formula	space group	case	theory	ΔE_sub [eV]
Mg2Ga	P-62m	Sn_Mg center (13-fold site), 1/18 substitution	r2SCAN+rVV10	0.57